Calculated properties

1. Mn2FeCo3P3 [Amm2]: r2SCAN meta-GGA net moment 0.94 μB per atom
2. tin tantalum vanadium sulfide SnTaVS<sub>6</sub> [P312, No. 149], two-dimensional structure, 2-layer slab: DFT-LDA net moment 0.09 μB per atom
3. 1T-VTe<sub>2</sub>, two-dimensional structure, 4-layer slab: r2SCAN+D3(BJ) net moment 0.44 μB per atom
4. tetragonal Fe<sub>2</sub>B [I4/mcm, No. 140], (101) face, 6.4 Å thick: DFT (PBEsol) net moment 1.38 μB per atom
5. CdI2-type MnI<sub>2</sub>, two-dimensional structure, 1-layer: DFT-LDA (remark: not the ground state) net moment 1.67 μB per atom
6. chromium nickel telluride CrNiTe<sub>2</sub> [P-3m1, No. 164], (11-20) face, 4.0 Å thick: r2SCAN meta-GGA (remark: doubtful) net moment 0.50 μB per atom
7. intermetallic Pd<sub>2</sub>Ni<sub>5</sub> [C2/m, No. 12], (100) face, 8.3 Å thick: DFT-LDA net moment 0.56 μB per atom
8. IrCo [P63/mmc]: DFT (PBE) (remark: not the ground state; doubtful) net moment 0.86 μB per atom
9. cesium nickel oxide Cs<sub>2</sub>NiO<sub>2</sub> [I4/mmm, No. 139], (110) face, 9.2 Å thick: PBE+U net moment 0.40 μB per atom
10. chromium tantalum niobium oxide Cr<sub>2</sub>TaNbO<sub>8</sub> [Imm2, No. 44]: r2SCAN meta-GGA net moment 0.50 μB per atom
11. intermetallic MnCoAlIn [Imma, No. 74]: revPBE net moment 0.64 μB per atom
12. Mn2Co [Fmmm], (001) surface, 18.0 Å film: DFT (PBEsol) net moment 1.49 μB per atom